Within PET-OMat-S (machine-learned potential), ZrPd6In (P4/mmm) is found to have a formation energy of -0.68 eV/atom.
CaZn3Te4 (P-4m2) was studied in MS-B86bl, where its formation energy equals -0.64 eV/atom.
Re3Se4Te2 (P-3m1) was studied in vdW-DF2, where its formation energy equals 0.15 eV/atom.
Ga7AlAs7Sb (R3m) was studied in LDA (remark: doubtful: it includes the strain energy of another functional's geometry), where its formation energy equals -0.31 eV/atom.
LiHfIrSi (F-43m) was studied in LDA, where its formation energy equals -0.85 eV/atom.
BaYTe2 (R-3m) was studied in LDA, where its formation energy equals -1.62 eV/atom.
Hf4ZrS5Se5 (P3m1) was studied in r2SCAN+D3(BJ), where its formation energy equals -1.72 eV/atom.
Within vdW-DF-cx, zinc blende beryllium telluride is found to have a formation energy of -0.38 eV/atom.
Within PET-OMat-S (machine-learned potential), CoSc3N (Pm-3m) is found to have a formation energy of -0.74 eV/atom.
In3Ga2P3Bi2 (R3m) was studied in PBEsol, where its formation energy equals -0.05 eV/atom.
Within LDA, W2MoS5Te (P3m1) (remark: doubtful: it includes the strain energy of another functional's geometry) is found to have a formation energy of -0.82 eV/atom.
Cd3HgSe3Te (P3m1) was studied in LDA, where its formation energy equals -0.41 eV/atom.
Within PBEsol, AgMnO2 (P2/c) is found to have a formation energy of -1.16 eV/atom.
ScNiSn (F-43m) was studied in LDA, where its formation energy equals -0.69 eV/atom.
LaIrCuZn (R3m) was studied in r²SCAN, where its formation energy equals -0.44 eV/atom.
Sc2NiZn (P4/mmm) was studied in AM05, where its formation energy equals -0.42 eV/atom.
Within HSE06, RbScZnBr4Cl2 (C2) is found to have a formation energy of -1.77 eV/atom.
VAsP (C2/m) was studied in WC, where its formation energy equals -0.53 eV/atom.
RbKTl2Br4 (P2/m) was studied in HSE06, where its formation energy equals -1.45 eV/atom.
CaIrGe3 (I4mm) was studied in r²SCAN, where its formation energy equals -0.53 eV/atom.
Within SevenNet-l3i5 (machine-learned potential), Ca2AuZn6 (P-3m1) is found to have a formation energy of -0.33 eV/atom.
Within rVV10, Mg4SbPN6 (Cm) (remark: doubtful: it includes the strain energy of another functional's geometry) is found to have a formation energy of -0.74 eV/atom.
Within r2SCAN+SOC, Hf3Mo2WN6 (R32) is found to have a formation energy of -0.97 eV/atom.
Within BEEF-vdW, SrZnC2O6 (R-3) is found to have a formation energy of -1.91 eV/atom.